DFT results

- W solute at the Σ19(116)[1-10] symmetric tilt GB in bcc Mo, substitutional at Mo site, 3.27 solute atoms/nm²: DFT (r2SCAN) (remark: the solute's site lies off the boundary plane) shortest W–Mo interatomic distance 2.68 Å, net atomic charge of the W solute from Bader analysis -0.13 e, normal expansion relative to the clean grain boundary 0.00 Å